First-principles data

Calculations on Ti7CN6 in R-3m (-1.2% uniaxial strain along [0001]) with PET-OMat-S (machine-learned potential) yield a cell volume per atom of 9.6 Å^3/atom. Calculations on WRu in P4/mmm with PET-OMat-S (machine-learned potential) yield a cell volume per atom of 15.0 Å^3/atom. With PET-OMat-S (machine-learned potential), we obtain for zincblende aluminum arsenide in F$\bar{4}$3m ([001], [110] shear strain component = +3%) a total energy per atom referenced to zero strain of 3.329 meV atom⁻¹ and a σ$_{shear}$ of 1.528 GPa. Calculations on BaSrSbCl in P4/mmm (at the lattice parameters of BaSrAsCl) with PET-OMat-S (machine-learned potential) yield a VRH shear modulus G of 18.78 GPa, a Young's modulus E in the Hill approximation of 49.07 GPa, an elastic stiffness c11 of 67.83 GPa, an elastic stiffness c12 of 44.64 GPa, an elastic stiffness c13 of 9.49 GPa and an elastic stiffness c33 of 118.7 GPa. Calculations on Au3InBi in P2/m (-3% biaxial strain in the (001) plane) with PBEsol yield a cell volume per atom of 22.1 Å^3/atom. With HSEsol, we obtain for Ti$_{2}$N$_{2}$O in Cc a calculated band gap of 2.52 eV. With PET-OMat-S+D3(BJ) (machine-learned potential), we obtain for Sn4S7Se in Cm (+1% uniaxial strain along [001]) a total energy per atom referenced to zero strain of 0.717 meV atom⁻¹ and an axial stress under uniaxial loading (tensile positive) of 1.020 GPa. Calculations on Sn$_{2}$Pb$_{3}$Si$_{3}$ in Pm (at p = 1.5 GPa) with LDA yield an electronic density of states near the Fermi level (within about 0.2 eV) of 0.329 states/eV per atom.